trigonal Ge1 Si1 (space group P3m1); DFT-PBEsol; lattice constant a: 3.914 Å; c lattice constant: 12.92 Å